Calculated properties

With HSE06, we obtain for CaInAlCl4F2 (C2) a mixing energy relative to CaInAlF6 and CaInAlCl6 in the P312 structure of -14.08 meV atom⁻¹.